Computed values

Formula & Symmetry & Theory & Result \\
\hline
Fe$_2$RhCoAl$_4$ & P4/mmm, #123 & SevenNet-l3i5 (machine-learned potential) & Voigt–Reuss–Hill shear modulus 98.17 GPa; Hill-averaged Young's modulus 254.7 GPa; elastic stiffness constant C$_{11}$ 295.2 GPa; elastic stiffness constant C$_{12}$ 171.2 GPa; elastic stiffness constant C$_{13}$ 153.4 GPa; elastic stiffness constant C$_{33}$ 338.0 GPa \\
ordered Ta$_{0.5}$Nb$_{0.5}$C & Cm, #8 & PBE & N(E) within ~0.4 eV of E$_F$ 0.332 states/eV per atom \\